Task: estimate the PBEsol result for Si: silicon with 1 B added and 3 Si removed, structure e1d10b.
Answer: E − E_start -1.57 eV

Task: estimate the PBEsol result for HfO2: polar orthorhombic HfO2 with 1 O, 1 Zr and 1 H added, and 1 Hf removed, in charge state −2, structure 591a2f.
Answer: E − E_start 0.10 eV

Q: What does DFT-r2SCAN give for AlN: AlN with 1 C and 2 O added, and 2 N removed, structure 9576e8?
A: The E − E_start is -1.55 eV.

Task: estimate the PBEsol result for ZrO2: monoclinic ZrO2 with 1 Nb added, and 2 O and 1 Zr removed, in charge state +2, structure 09d497.
Answer: E − E_start -0.56 eV

Q: What does PBEsol give for Al2O3: α-Al2O3 with 1 C and 2 H added, structure 0b9aa6?
A: The E − E_start is -3.36 eV.

Q: What does DFT-r2SCAN give for SiC: 4H-SiC with 1 B, 2 C and 1 N added, and 1 Si removed, in charge state +1, structure 82ad40?
A: The E − E_start is -3.73 eV.

Q: What does PBEsol give for CdTe: CdTe with 2 Cl added and 3 Te removed, in charge state +2, structure e7507c?
A: The E − E_start is 0.16 eV.

Task: estimate the PBEsol result for GaN defect structure 702406 (atoms added: 1 F, 1 N and 1 Si, atoms removed: 1 Ga).
Answer: E − E_start -1.21 eV